Calculated properties

r2SCAN predicts that a Zn atom (bonded to 5 O; 3.86 Å from the defect) at an O vacancy holding one H (charge +1; as H on metal; the missing O was bonded to 2 In and 2 Zn; nearest metals Zn at 1.8 Å, Zn at 1.8 Å, In at 2.6 Å, In at 2.7 Å and Ga at 2.8 Å) in amorphous InGaZnO4 cooled from the melt at 270 K/ps (remark: not checked against measurements; a learned potential made the glass; without the cell's charged background, about 0.2 eV higher per unit of positive charge; with the core hole its sign may differ) has a ΔE_B(Zn 1s, initial state) with respect to the pristine-film Zn average of 0.17 eV and an initial-state contribution to the Zn 1s binding energy shift, referenced to the same atom with no defect present of -0.03 eV. r2SCAN gives a Zn atom (bonded to 4 O; 3.90 Å from the defect) at interstitial H (charge -1; as H on metal; nearest metals Zn at 1.7 Å, In at 2.0 Å, In at 2.8 Å, In at 3.0 Å and Zn at 3.1 Å) in amorphous phase of In-Ga-Zn-O with 5:1:6 cation stoichiometry (remark: not checked against measurements; a learned potential made the glass; usually not the lowest form at this charge; without the cell's charged background, about 0.2 eV higher per unit of positive charge; with the core hole its sign may differ) a ΔE_B(Zn 1s, initial state) with respect to the pristine-film Zn average of -0.21 eV and an initial-state contribution to the Zn 1s binding energy shift, referenced to the same atom with no defect present of -0.04 eV. r2SCAN gives a Zn atom (bonded to 4 O; 3.72 Å from the defect) at interstitial H (charge +1; as a hydroxyl; nearest metals In at 2.5 Å, Ga at 2.5 Å, In at 2.6 Å, Ga at 3.0 Å and Ga at 3.0 Å) in amorphous phase of In-Ga-Zn-O with 1:2:1 cation stoichiometry (remark: not checked against measurements; a learned potential made the glass; includes a lasting rearrangement of the glass; without the cell's charged background, about 0.2 eV higher per unit of positive charge; with the core hole its sign may differ) a ΔE_B(Zn 1s, initial state) with respect to the pristine-film Zn average of -0.22 eV and an initial-state contribution to the Zn 1s binding energy shift, referenced to the same atom with no defect present of 0.09 eV. r2SCAN gives a Zn atom (bonded to 3 O; to 4 O without the defect; 2.76 Å from the defect) at an O vacancy holding two H (charge +2; as one H on metal and a hydroxyl; the missing O was bonded to 4 Zn; nearest metals Zn at 2.1 Å, Zn at 2.2 Å, Zn at 2.3 Å, Zn at 2.8 Å and Zn at 3.7 Å) in gallium zinc oxide (amorphous, 1 Ga per 5 Zn) (remark: not checked against measurements; a learned potential made the glass; without the cell's charged background, about 0.2 eV higher per unit of positive charge; with the core hole its sign may differ) a ΔE_B(Zn 1s, initial state) with respect to the pristine-film Zn average of 0.87 eV and an initial-state contribution to the Zn 1s binding energy shift, referenced to the same atom with no defect present of 0.64 eV. r2SCAN predicts that a Zn atom (bonded to 4 O; 3.31 Å from the defect) at interstitial H (charge -1; as a hydroxyl; nearest metals Ga at 2.4 Å, In at 2.6 Å, In at 2.7 Å, Zn at 3.3 Å and In at 3.6 Å) in amorphous phase of In-Ga-Zn-O with 3:1:2 cation stoichiometry (remark: not checked against measurements; a learned potential made the glass; it may ionize in a larger cell; metals trap two of the electrons, and in HSE06 such forms are almost never as stable as charge +1; without the cell's charged background, about 0.2 eV higher per unit of positive charge; with the core hole its sign may differ) has a ΔE_B(Zn 1s, initial state) with respect to the pristine-film Zn average of -0.33 eV and an initial-state contribution to the Zn 1s binding energy shift, referenced to the same atom with no defect present of 0.01 eV. r2SCAN gives a Zn atom (bonded to 4 O; 3.85 Å from the defect) at an O vacancy holding one H (charge -1; as H on metal; the missing O was bonded to 2 Ga and 2 Zn; nearest metals Ga at 1.1 Å, Ga at 1.7 Å, Zn at 2.5 Å, Ga at 3.2 Å and Zn at 3.4 Å) in gallium zinc oxide (amorphous, 2 Ga per 1 Zn) (remark: not checked against measurements; a learned potential made the glass; metals trap two of the electrons, and in HSE06 such forms are almost never as stable as charge +1; includes a lasting rearrangement of the glass; without the cell's charged background, about 0.2 eV higher per unit of positive charge; with the core hole its sign may differ) a ΔE_B(Zn 1s, initial state) with respect to the pristine-film Zn average of 0.01 eV and an initial-state contribution to the Zn 1s binding energy shift, referenced to the same atom with no defect present of 0.10 eV. r2SCAN gives a Zn atom (bonded to 4 O; 3.27 Å from the defect) at interstitial H (charge +1; as a hydroxyl; nearest metals Zn at 2.5 Å, Zn at 2.7 Å, Zn at 2.8 Å, Ga at 2.8 Å and Ga at 3.1 Å) in amorphous Ga-Zn oxide (Ga:Zn = 1:2) (remark: not checked against measurements; a learned potential made the glass; includes a lasting rearrangement of the glass; without the cell's charged background, about 0.2 eV higher per unit of positive charge; with the core hole its sign may differ) a ΔE_B(Zn 1s, initial state) with respect to the pristine-film Zn average of -0.28 eV and an initial-state contribution to the Zn 1s binding energy shift, referenced to the same atom with no defect present of -0.11 eV. r2SCAN gives a Zn atom (bonded to 3 O; to 4 O without the defect; 2.72 Å from the defect) at interstitial H (charge -1; as a hydroxyl; nearest metals In at 2.6 Å, In at 2.6 Å, Zn at 2.7 Å, In at 2.7 Å and Zn at 2.7 Å) in indium zinc oxide (amorphous, 1 In per 1 Zn) (remark: not checked against measurements; a learned potential made the glass; the structure isn't a minimum in HSE06; it may ionize in a larger cell; metals trap two of the electrons, and in HSE06 such forms are almost never as stable as charge +1; includes a lasting rearrangement of the glass; without the cell's charged background, about 0.2 eV higher per unit of positive charge; with the core hole its sign may differ) a ΔE_B(Zn 1s, initial state) with respect to the pristine-film Zn average of 0.74 eV and an initial-state contribution to the Zn 1s binding energy shift, referenced to the same atom with no defect present of 0.20 eV. r2SCAN gives a Zn atom (bonded to 4 O; 3.86 Å from the defect) at interstitial H (charge -1; as a hydroxyl; nearest metals Zn at 2.5 Å, Zn at 2.5 Å, Zn at 2.5 Å, Zn at 2.6 Å and Zn at 3.1 Å) in amorphous phase of In-Ga-Zn-O with 1:1:4 cation stoichiometry (remark: not checked against measurements; a learned potential made the glass; metals trap two of the electrons, and in HSE06 such forms are almost never as stable as charge +1; without the cell's charged background, about 0.2 eV higher per unit of positive charge; with the core hole its sign may differ) a ΔE_B(Zn 1s, initial state) with respect to the pristine-film Zn average of 0.31 eV and an initial-state contribution to the Zn 1s binding energy shift, referenced to the same atom with no defect present of -0.21 eV. r2SCAN predicts that a Zn atom (bonded to 4 O; to 5 O without the defect; 2.44 Å from the defect) at interstitial H (charge -1; as H on metal; nearest metals Ga at 1.8 Å, In at 2.0 Å, Zn at 2.4 Å, In at 2.5 Å and Ga at 2.8 Å) in amorphous In-Ga-Zn oxide (In:Ga:Zn = 3:2:1) (remark: not checked against measurements; a learned potential made the glass; usually not the lowest form at this charge; includes a lasting rearrangement of the glass; without the cell's charged background, about 0.2 eV higher per unit of positive charge; with the core hole its sign may differ) has a ΔE_B(Zn 1s, initial state) with respect to the pristine-film Zn average of 0.46 eV and an initial-state contribution to the Zn 1s binding energy shift, referenced to the same atom with no defect present of 0.41 eV. r2SCAN gives a Zn atom (bonded to 4 O; 3.64 Å from the defect) at interstitial H (charge -1; as a hydroxyl; nearest metals Zn at 2.3 Å, In at 2.5 Å, In at 2.8 Å, Zn at 2.8 Å and Ga at 3.1 Å) in amorphous In-Ga-Zn oxide (In:Ga:Zn = 1:1:2) (remark: not checked against measurements; a learned potential made the glass; it may ionize in a larger cell; metals trap two of the electrons, and in HSE06 such forms are almost never as stable as charge +1; includes a lasting rearrangement of the glass; without the cell's charged background, about 0.2 eV higher per unit of positive charge; with the core hole its sign may differ) a ΔE_B(Zn 1s, initial state) with respect to the pristine-film Zn average of -0.16 eV and an initial-state contribution to the Zn 1s binding energy shift, referenced to the same atom with no defect present of 0.17 eV. r2SCAN predicts that a Zn atom (bonded to 4 O; 3.12 Å from the defect) at an O vacancy holding two H (charge 0; as two H on metals; the missing O was bonded to 2 In and 2 Zn; nearest metals In at 2.1 Å, Zn at 2.2 Å, Zn at 2.3 Å, In at 2.3 Å and Zn at 3.3 Å) in indium zinc oxide (amorphous, 2 In per 1 Zn) (remark: not checked against measurements; a learned potential made the glass; with the core hole its sign may differ) has a ΔE_B(Zn 1s, initial state) with respect to the pristine-film Zn average of 0.16 eV and an initial-state contribution to the Zn 1s binding energy shift, referenced to the same atom with no defect present of -0.15 eV. r2SCAN gives a Zn atom (bonded to 4 O; 3.88 Å from the defect) at an O vacancy (charge 0; the missing O was bonded to 1 In and 3 Zn; nearest metals Zn at 1.6 Å, Zn at 1.7 Å, In at 2.2 Å, Zn at 2.6 Å and Zn at 3.1 Å) in indium zinc oxide (amorphous, 1 In per 5 Zn) (remark: not checked against measurements; a learned potential made the glass; with the core hole its sign may differ) a ΔE_B(Zn 1s, initial state) with respect to the pristine-film Zn average of -0.13 eV and an initial-state contribution to the Zn 1s binding energy shift, referenced to the same atom with no defect present of -0.04 eV. r2SCAN gives a Zn atom (bonded to 3 O and 1 H; to 4 O without the defect; 1.70 Å from the defect) at interstitial H (charge -1; as H on metal; nearest metals Zn at 1.7 Å, Zn at 1.7 Å, Ga at 2.6 Å, Zn at 2.7 Å and Ga at 3.0 Å) in amorphous phase of In-Ga-Zn-O with 1:3:6 cation stoichiometry (remark: not checked against measurements; a learned potential made the glass; usually not the lowest form at this charge; without the cell's charged background, about 0.2 eV higher per unit of positive charge; with the core hole its sign may differ) a ΔE_B(Zn 1s, initial state) with respect to the pristine-film Zn average of 0.19 eV and an initial-state contribution to the Zn 1s binding energy shift, referenced to the same atom with no defect present of -0.16 eV. r2SCAN predicts that a Zn atom (bonded to 4 O; 2.94 Å from the defect) at interstitial H (charge -1; as H on metal; nearest metals Zn at 1.6 Å, Zn at 1.7 Å, Zn at 2.9 Å, In at 2.9 Å and Ga at 3.0 Å) in amorphous phase of In-Ga-Zn-O with 5:1:3 cation stoichiometry (remark: not checked against measurements; a learned potential made the glass; usually not the lowest form at this charge; without the cell's charged background, about 0.2 eV higher per unit of positive charge; with the core hole its sign may differ) has a ΔE_B(Zn 1s, initial state) with respect to the pristine-film Zn average of -0.38 eV and an initial-state contribution to the Zn 1s binding energy shift, referenced to the same atom with no defect present of 0.02 eV. r2SCAN gives a Zn atom (bonded to 5 O; 3.27 Å from the defect) at interstitial H (charge -1; as H on metal; nearest metals Ga at 1.6 Å, In at 2.5 Å, Zn at 3.3 Å, Zn at 3.3 Å and In at 3.3 Å) in amorphous In-Ga-Zn oxide (In:Ga:Zn = 2:2:1) (remark: not checked against measurements; a learned potential made the glass; usually not the lowest form at this charge; without the cell's charged background, about 0.2 eV higher per unit of positive charge; with the core hole its sign may differ) a ΔE_B(Zn 1s, initial state) with respect to the pristine-film Zn average of -0.37 eV and an initial-state contribution to the Zn 1s binding energy shift, referenced to the same atom with no defect present of 0.01 eV. r2SCAN predicts that a Zn atom (with a share of the trapped electrons; neighbours O at 1.85, 1.89 and 2.04 Å; nearest metal Zn at 2.61 Å; 1.92 Å from the defect) at an O vacancy (charge 0; the missing O was bonded to 1 In and 3 Zn; nearest metals Zn at 1.7 Å, In at 1.9 Å, Zn at 1.9 Å, Zn at 2.2 Å and Zn at 3.0 Å) in indium zinc oxide (amorphous, 1 In per 3 Zn) (remark: not checked against measurements; a learned potential made the glass; it may ionize in a larger cell; with the core hole its sign may differ) has a ΔE_B(Zn 1s, initial state) with respect to the pristine-film Zn average of 0.44 eV and an initial-state contribution to the Zn 1s binding energy shift, referenced to the same atom with no defect present of 0.81 eV. r2SCAN gives a Zn atom (bonded to 4 O; 3.22 Å from the defect) at an O vacancy holding two H (charge 0; as two H on metals; the missing O was bonded to 4 In; nearest metals In at 2.3 Å, In at 2.6 Å, In at 2.6 Å, In at 2.8 Å and Zn at 3.0 Å) in indium zinc oxide (amorphous, 1 In per 2 Zn) (remark: not checked against measurements; a learned potential made the glass; with the core hole its sign may differ) a ΔE_B(Zn 1s, initial state) with respect to the pristine-film Zn average of 0.50 eV and an initial-state contribution to the Zn 1s binding energy shift, referenced to the same atom with no defect present of -0.13 eV. r2SCAN predicts that a Zn atom (bonded to 4 O; 3.90 Å from the defect) at an O vacancy (charge 0; the missing O was bonded to 2 In and 2 Zn; nearest metals Zn at 1.6 Å, Zn at 1.9 Å, In at 2.1 Å, In at 2.5 Å and Ga at 3.4 Å) in amorphous In-Ga-Zn oxide (In:Ga:Zn = 2:1:1) (remark: not checked against measurements; a learned potential made the glass; with the core hole its sign may differ) has a ΔE_B(Zn 1s, initial state) with respect to the pristine-film Zn average of -0.26 eV and an initial-state contribution to the Zn 1s binding energy shift, referenced to the same atom with no defect present of -0.01 eV. r2SCAN predicts that a Zn atom (bonded to 5 O; to 4 O without the defect; 3.46 Å from the defect) at an O vacancy (charge +2; the missing O was bonded to 3 Ga; nearest metals Ga at 1.7 Å, Ga at 1.9 Å, Zn at 3.1 Å, Zn at 3.3 Å and Ga at 3.4 Å) in amorphous phase of In-Ga-Zn-O with 1:3:2 cation stoichiometry (remark: not checked against measurements; a learned potential made the glass; includes a lasting rearrangement of the glass; without the cell's charged background, about 0.2 eV higher per unit of positive charge; with the core hole its sign may differ) has a ΔE_B(Zn 1s, initial state) with respect to the pristine-film Zn average of -0.22 eV and an initial-state contribution to the Zn 1s binding energy shift, referenced to the same atom with no defect present of -0.16 eV. r2SCAN predicts that a Zn atom (bonded to 5 O; 3.36 Å from the defect) at an O vacancy holding one H (charge +1; as H on metal; the missing O was bonded to 2 In and 1 Zn; nearest metals In at 1.8 Å, Zn at 1.9 Å, In at 2.1 Å, In at 3.3 Å and Zn at 3.4 Å) in amorphous phase of In-Ga-Zn-O with 3:1:1 cation stoichiometry (remark: not checked against measurements; a learned potential made the glass; includes a lasting rearrangement of the glass; without the cell's charged background, about 0.2 eV higher per unit of positive charge; with the core hole its sign may differ) has a ΔE_B(Zn 1s, initial state) with respect to the pristine-film Zn average of -0.11 eV and an initial-state contribution to the Zn 1s binding energy shift, referenced to the same atom with no defect present of 0.09 eV. r2SCAN predicts that a Zn atom (bonded to 4 O; 2.41 Å from the defect) at interstitial H (charge -1; as H on metal; nearest metals Ga at 1.6 Å, Zn at 2.4 Å, Ga at 3.0 Å, Ga at 3.2 Å and Zn at 3.3 Å) in gallium zinc oxide (amorphous, 1 Ga per 1 Zn) (remark: not checked against measurements; a learned potential made the glass; usually not the lowest form at this charge; without the cell's charged background, about 0.2 eV higher per unit of positive charge; with the core hole its sign may differ) has a ΔE_B(Zn 1s, initial state) with respect to the pristine-film Zn average of 0.35 eV and an initial-state contribution to the Zn 1s binding energy shift, referenced to the same atom with no defect present of -0.07 eV.